## Y2PICl2 in Pmmm
rSCAN results
theoretical band gap: 0.00 eV

## CoPd3Ni2 in Amm2
r²SCAN results
theoretical band gap: 0.00 eV